{"formula": "Ag", "case": "under uniaxial strain of +3.6% in the [110] direction", "xc": "SCC-DFTB (tight binding)", "remark": "doubtful: the differences between the cells may be largely numerical noise or rounding", "DOS within ~0.2 eV of E_F [states/eV per atom]": 0.340, "Fermi velocity averaged over the Fermi surface [10⁵ m/s]": 11.65}
{"formula": "Heusler Co2MnGa", "sg": "Fm-3m, no. 225", "case": "under uniaxial strain of +1.5% in the [110] direction", "experimental value": "unstrained Co2MnGa (L21, Fm-3m): ordered moment 3 μB (for Mn)", "xc": "AM05", "DOS within ~0.2 eV of E_F [states/eV per atom]": 0.631, "Fermi velocity averaged over the Fermi surface [10⁵ m/s]": 1.846, "spin polarization ratio near the Fermi energy [%]": 66.38, "highest spin magnetic moment among all atomic sites [Bohr magnetons]": 2.652}
{"formula": "TiNbCu4", "sg": "F-43m, no. 216", "xc": "DFT (LDA)", "DOS within ~0.2 eV of E_F [states/eV per atom]": 1.659}
{"formula": "K2PbClF6", "sg": "Fm-3m, no. 225", "case": "at 1 GPa", "xc": "rev-vdW-DF2", "DOS within ~0.2 eV of E_F [states/eV per atom]": 0.855}
{"formula": "Nb3Ga2", "sg": "P4/mbm", "xc": "DFT-PBE", "DOS within ~0.2 eV of E_F [states/eV per atom]": 0.410}
{"formula": "B2 TiPd", "sg": "Pm-3m", "xc": "BLYP", "DOS within ~0.2 eV of E_F [states/eV per atom]": 1.628, "Fermi velocity averaged over the Fermi surface [10⁵ m/s]": 3.425}
{"formula": "ordered TiS0.5Se1.5", "sg": "P3m1, no. 156", "xc": "PBE+D3(BJ)", "DOS within ~0.2 eV of E_F [states/eV per atom]": 0.296}
{"formula": "MnZn", "sg": "Pm-3m, no. 221", "experimental value": "Mn0.50Zn0.50 (alloy, β1, CsCl type, Pm-3m): ordered moment 3.4 μB (for Mn, canted, total Mn moment, neutron diffraction)", "xc": "PW91", "DOS within ~0.2 eV of E_F [states/eV per atom]": 0.558, "Fermi velocity averaged over the Fermi surface [10⁵ m/s]": 3.433, "spin polarization ratio near the Fermi energy [%]": -0.90, "highest spin magnetic moment among all atomic sites [Bohr magnetons]": 3.014}